{"compound": "Sr2CaIn4O9", "space_group": "R32", "method": "GGA-PBEsol", "ΔHf [eV/atom]": -2.09}